baddeleyite-type hafnium(IV) oxide, Mg_Hf-N_O pair, charge +2, spin 1/2, on the O site with 3 Hf at a mean 2.08 Å, about C1 symmetry, nucleus: Hf with 7 O at 2.03 to 2.44 Å, 3.51 Å from the atom with the most spin by r2SCAN on HSE06 geometries (remark: the isotropic part lacks core polarization) => isotropic hyperfine coupling constant of ¹⁷⁷Hf 5.89 MHz, ¹⁷⁷Hf anisotropic hyperfine parameter b (A∥ = a + 2b) 0.75 MHz